Computed values

* CaCu3 [R-3m, rhombohedral], (11-20) slab, 8.2 Å slab: DFT-PBEsol work function 3.90 eV
* AuGa, slab model of the (10-10) surface, about 10 Å thick, with lead in place of the outermost gallium: DFT-r2SCAN work function 3.76 eV
* C2SeSnZr4 [P-6m2, hexagonal], (11-20) slab, 5.1 Å slab: DFT-HSE06 work function 3.33 eV
* InNi4Sn6 [I-42m, tetragonal], (001) slab, 14.1 Å slab: DFT-HSE06 work function 4.58 eV
* MgO4Ru [P2/c, monoclinic], (001) slab, 7.6 Å slab: DFT-PBEsol work function 5.72 eV
* Pt5Rh2 [C2/m, monoclinic], (100) slab, 8.6 Å slab: vdW-DF3-opt2 work function 5.30 eV
* CrMo [Pm-3m, cubic], (110) slab, 8.4 Å slab: DFT-HSE06 work function 4.77 eV
* N3Ti2Zr2 [C2/m, monoclinic], (110) slab, 9.0 Å slab: r²SCAN+rVV10+SOC work function 3.28 eV